Calculated properties

- monoclinic SiB3N3H4 in C2, #5: r2SCAN+rVV10 volume per atom 10.9 Å3/atom
- orthorhombic LaThBeSi3 in C222_1, #20: r2SCAN+rVV10 D_calc 6.42 g cm⁻³, energy above the lowest-energy combination of other phases 11 meV/atom, E_coh 5.52 eV per atom, electronic density of states at the Fermi level N(EF) 0.41 per eV per atom
- tetragonal TaSiSb in P4/nmm, #129: DFT-r2SCAN electrical resistivity of a square nanowire 8 nm wide at room temperature (r2SCAN) 72.9 μΩ-cm
- orthorhombic RaAgO2 in Cmcm, #63: r2SCAN+rVV10 volume per atom 19.0 Å3/atom